Crystal	Symmetry	Case	Functional	Result
NaLi3S2	P21/m	S vacancy	the study of a defect in DD-RSH-CAM (with r2SCAN's lattice and size correction)	DD-RSH-CAM depth of the anion-vacancy donor level below the CBM 2.19 eV; DD-RSH-CAM acceptor transition level of the defect relative to the valence band maximum 5.12 eV; DD-RSH-CAM depth of the defect's deepest level from the nearer band edge 2.79 eV
ZnMgO₂	Pmc2₁	O vacancy (V_O)	the study of a defect in DD-RSH-CAM (with r2SCAN's lattice and size correction)	DD-RSH-CAM depth of the anion-vacancy donor level below the CBM 2.00 eV
Hf₃Zn₈Mg₂₄Li₄O₄₀	P1	O vacancy (V_O)	the study of a defect in DD-RSH-CAM (with r2SCAN's lattice and size correction)	DD-RSH-CAM depth of the anion-vacancy donor level below the CBM 1.05 eV; DD-RSH-CAM acceptor transition level of the defect relative to the valence band maximum 5.65 eV; DD-RSH-CAM depth of the defect's deepest level from the nearer band edge 1.21 eV
Zn₃Cs₂S₄	Ibam	S vacancy (V_S)	the study of a defect in DD-RSH-CAM (with r2SCAN's lattice and size correction)	DD-RSH-CAM depth of the anion-vacancy donor level below the CBM 2.63 eV; DD-RSH-CAM acceptor transition level of the defect relative to the valence band maximum 4.31 eV; DD-RSH-CAM depth of the defect's deepest level from the nearer band edge 2.36 eV
KAlC₂N₄	I-42d	N vacancy (V_N)	the study of a defect in DD-RSH-CAM (with r2SCAN+rVV10's lattice and size correction)	DD-RSH-CAM depth of the anion-vacancy donor level below the CBM 3.42 eV; DD-RSH-CAM acceptor transition level of the defect relative to the valence band maximum 6.65 eV; DD-RSH-CAM depth of the defect's deepest level from the nearer band edge 3.42 eV
HfSrO₃	Pnma	O vacancy (V_O)	the study of a defect in DD-RSH-CAM (with r2SCAN+rVV10's lattice and size correction)	DD-RSH-CAM depth of the anion-vacancy donor level below the CBM 1.88 eV; DD-RSH-CAM depth of the defect's deepest level from the nearer band edge 2.79 eV
Mg₇H₁₂F₂	P2₁/c	H vacancy (V_H)	the study of a defect in DD-RSH-CAM (with r2SCAN's lattice and size correction)	DD-RSH-CAM depth of the anion-vacancy donor level below the CBM 2.65 eV; DD-RSH-CAM acceptor transition level of the defect relative to the valence band maximum 4.94 eV; DD-RSH-CAM depth of the defect's deepest level from the nearer band edge 2.65 eV
GeO₂	P-3m1	O vacancy (V_O)	the study of a defect in DD-RSH-CAM (with r2SCAN+rVV10's lattice and size correction)	DD-RSH-CAM depth of the anion-vacancy donor level below the CBM 2.91 eV; DD-RSH-CAM acceptor transition level of the defect relative to the valence band maximum 6.61 eV; DD-RSH-CAM depth of the defect's deepest level from the nearer band edge 3.01 eV